Computed values

[PBE0-D3(BJ)] the gas-phase reaction MgCp2(CO) → MgCp2 + CO (remark: a ligand is only loosely held): initial-state Mg-C bond length for the ligand that is lost = 5.270 Å, total bond order to the leaving ligand (Wiberg-Mayer analysis) = 0.00, Bader fragment charge of the leaving ligand before dissociation = -0.02 e, electronic dissociation energy to frozen fragments = 9 kJ/mol